crystal; space group; system; theory; remark; result
BaPdGe; P213; (001) surface, 10.1 Å film; HSE06; -; average DOS within approximately ±0.2 eV of the Fermi level 0.537 states/eV per atom
CuGaSn; R-3m; -; TASK; -; average DOS within approximately ±0.2 eV of the Fermi level 0.320 states/eV per atom
Ti3Zn2N; P4132; (001) surface, 10.1 Å film; r2SCAN; -; average DOS within approximately ±0.2 eV of the Fermi level 0.988 states/eV per atom
monoclinic Mo1 Nb1 P3 Ta1; Cm, #8; (010) surface plane, 9.8 Å thick; r²SCAN+SOC; -; average DOS within approximately ±0.2 eV of the Fermi level 0.582 states/eV per atom
cubic Ga1 Ge1 Pt1; F-43m, #216; (110) surface plane, 6.3 Å thick; HSE06; doubtful; average DOS within approximately ±0.2 eV of the Fermi level 0.285 states/eV per atom
rhombohedral Au2 Mg4 Sn1; R-3m, #166; -; MS-PBEl; -; average DOS within approximately ±0.2 eV of the Fermi level 0.331 states/eV per atom
tetragonal Al1 Mg2 Zn2; P4/mbm, #127; -; HSE06; -; average DOS within approximately ±0.2 eV of the Fermi level 0.324 states/eV per atom
PdAgSn2; P-3m1; (11-20) surface, 10.4 Å film; r2SCAN; -; average DOS within approximately ±0.2 eV of the Fermi level 0.414 states/eV per atom
Co2Pt2Ni3; R3m; (11-20) surface, 3.9 Å film; PBEsol; -; "average DOS within approximately ±0.2 eV of the Fermi level 1.428 states/eV per atom; degree of spin polarisation around E_F -66.57 %; maximum spin magnetic moment on a single atom 2.049 Bohr magnetons"
tetragonal La2 O2 Sb1; I4/mmm, #139; (101) surface plane, 7.7 Å thick; PBEsol; doubtful: the cells may differ in a second way, such as a distortion that only some of them made, so their differences needn't come from the stated change; average DOS within approximately ±0.2 eV of the Fermi level 0.260 states/eV per atom
cubic Au1 Ca1 La1 Pd1; F-43m, #216; (110) surface plane, 5.1 Å thick; PBEsol; -; average DOS within approximately ±0.2 eV of the Fermi level 0.779 states/eV per atom
rhombohedral Co1 Ru1 Si2 Ta2; R-3m, #166; (11-20) surface plane, 7.8 Å thick; LDA; -; average DOS within approximately ±0.2 eV of the Fermi level 0.783 states/eV per atom